DFT results

A substitutional In impurity at the Pd site (InPd) in PdAl5 in I4/mcm, tetragonal (1/8 substitution) was studied in DFT-r2SCAN, where its lattice constant a equals 6.364 Å, its c-axis length equals 10.14 Å, its average nearest-neighbor distance at the 10-coordinate dopant site equals 2.795 Å and its change in average atomic volume equals 1.908 %.